Computed values

Compound; Space group; Case; Theory; Remark; Result
m-HfO2; -; ruthenium interstitial, net magnetization 1 μB (q = +1), 0 μB (q = 0); r²SCAN; "the host also self-traps holes; such energies were too low in their lab check"; "classical (Franck-Condon) emission energy for radiative hole capture at charge 0 2.17 eV; E_abs for hole photoemission to the valence band from q = +1 (vertical) 3.94 eV"
β-Si3N4; P63/m; interstitial C, net spin 0 μB at charge +4 and 1 μB at charge +3; r²SCAN; "a lower electronic state was found; an unsure charge correction; one charge would lose its carrier to a band; such energies were too low in their lab check"; "photon energy of vertical emission on electron capture at charge +4, if radiative 4.33 eV; E_abs for hole photoemission to the valence band from q = +4 (vertical) 0.65 eV"